Computed values

## SnGe5Se12 in C2
DFT-PBEsol results
energy of mixing from GeSe2 and SnSe2 in the Fdd2 structure: -2.385 meV/atom